compound	symmetry	system	functional	remark	result
Au₃CuIn	-	(100)-oriented slab, about 8 Å thick (on the ordered crystal's own axes)	DFT-LDA	-	average DOS within approximately ±0.2 eV of the Fermi level 0.344 states/eV per atom
Sr3CaZn2	P4/mmm	(110) surface, 8.2 Å film	optB88-vdW	doubtful	average DOS within approximately ±0.2 eV of the Fermi level 0.881 states/eV per atom
ZnInGa	-	(001)-oriented slab, about 12 Å thick (on the ordered crystal's own axes), with Al for the outermost Ga	GGA-PBEsol	doubtful	average DOS within approximately ±0.2 eV of the Fermi level 0.367 states/eV per atom
NiSi	Pmmn	(100) surface, 4.4 Å film	DFT-LDA	-	average DOS within approximately ±0.2 eV of the Fermi level 0.320 states/eV per atom
SrPt₂SnAs	P2₁/m	(0 1 0)-oriented surface, 8.9 Å film	DFT-LDA	-	average DOS within approximately ±0.2 eV of the Fermi level 0.519 states/eV per atom
CaLa2Pt2	P4/mbm	(100) surface, 11.9 Å film	r2SCAN meta-GGA	-	average DOS within approximately ±0.2 eV of the Fermi level 0.884 states/eV per atom
TaCo2Ga	Fm-3m	-	GGA-PBEsol	-	average DOS within approximately ±0.2 eV of the Fermi level 0.435 states/eV per atom; average Fermi velocity 2.854 10⁵ m/s; spin polarization near EF 9.86 %; largest on-site spin moment 0.994 μB
Rh₂NiIn₃	P-3m1	(10-10)-oriented surface, 11.6 Å film	WC	-	average DOS within approximately ±0.2 eV of the Fermi level 0.554 states/eV per atom
La₂Ir₂Ni	Immm	(1 0 0)-oriented surface, 4.3 Å film	r2SCAN meta-GGA	-	average DOS within approximately ±0.2 eV of the Fermi level 0.888 states/eV per atom
W₈Cr	I4/mmm	-	GGA-PBEsol	-	average DOS within approximately ±0.2 eV of the Fermi level 0.500 states/eV per atom; shear modulus (VRH average) 150.4 GPa; E_VRH 389.5 GPa; elastic tensor component C11 537.8 GPa; elastic tensor component C12 204.9 GPa; elastic tensor component C13 206.4 GPa
LaY4Al2	-	(11-20) film, about 8 Å thick (on the ordered crystal's own axes)	r2SCAN meta-GGA	-	average DOS within approximately ±0.2 eV of the Fermi level 1.229 states/eV per atom
Sr₂CaAg₃	P-3m1	(10-10)-oriented surface, 4.6 Å film	r2SCAN meta-GGA	-	average DOS within approximately ±0.2 eV of the Fermi level 0.604 states/eV per atom